Computed values

- Ca₂Cu₂AsSb [P6̄m2, #187]: MACE-MPA-0 (machine-learned potential) wavenumber of the lowest-lying optical phonon at the Brillouin zone centre (negative if imaginary) 55.21 cm⁻¹